DFT results

When an anatase cell of 8 TiO2 units with yttrium replacing 1 of the titanium atoms and 1 Li in the interstices (most favorable arrangement found, P1 symmetry, no external stress, a ≤ b in the ideal anatase frame) is calculated with PBEsol on r2SCAN+rVV10 geometries (remark: not checked against measurements; functionals give different space groups), the mean Born dynamical charge of yttrium in the a direction is 3.84 e, the average Z*_bb(Y) is 4.03 e, the average Born effective charge of Y along the c axis is 4.31 e, the mean Born dynamical charge of titanium in the a direction is 6.22 e, the average Z*_bb(Ti) is 6.17 e and the average Born effective charge of Ti along the c axis is 5.35 e. We ran PBEsol on r2SCAN+rVV10 geometries on rutile TiO2 with 2 Y for Ti and 1 Mo for Ti in 8 formula units (lowest arrangement found, stress-free, space group Imm2, the ideal rutile cell's axes a ≤ b) (remark: not checked against measurements) and found that its mean Born dynamical charge of yttrium in the a direction is 4.46 e, its average Z*_bb(Y) is 4.46 e, its average Born effective charge of Y along the c axis is 4.86 e, its mean Born dynamical charge of oxygen in the a direction is -2.49 e, its average Z*_bb(O) is -2.49 e and its average Born effective charge of O along the c axis is -2.85 e.